B3InSb3As (Pmm2) was studied in optPBE-vdW, where its average volume per atom equals 21.2 Å³ per atom. The Mg_Ag defect in WPt6Ag (P4/mmm) (1 of 4 replaced) was studied in PBEsol, where its DOS within ~0.4 eV of E_F equals 0.650 states/eV per atom. TaNbTe8 (P422) was studied in PBEsol, where its θ_D from elastic constants equals 184.2 K. Within r²SCAN+SOC, the Au_Pd defect (site 3 of 4) in Ti2Pd9Ge (P4/mmm) (1 of 36 replaced) is found to have a DOS within ~0.4 eV of E_F of 0.370 states/eV per atom. Rb2PdBr4Cl2 (I4/mmm) was studied in sX-LDA, where its calculated electronic band gap equals 1.08 eV. The Fe_Co defect (8-fold site) in Co5Si3 (P6_3/mcm) (1 of 20 replaced) was studied in r²SCAN (remark: doubtful: the cells may be in different spin or electronic states, so their differences needn't come from the stated change), where its unit-cell edge length a equals 6.588 Å, its unit-cell parameter c equals 4.659 Å, its doped-site bond distance d_avg, averaged over the 8 nearest neighbours equals 2.347 Å and its ΔV_atom/V_atom equals 0.103 %. Cu6BiAsTe8 (Amm2) was studied in mBEEF (remark: doubtful: it includes the strain energy of another functional's geometry), where its ΔH_mix relative to Cu3AsTe4 (I-42m) and Cu3BiTe4 (I-42m) equals 5.663 meV/atom. Within PBEsol, BaAlSiH (P3m1) is found to have an average volume per atom of 20.3 Å³ per atom.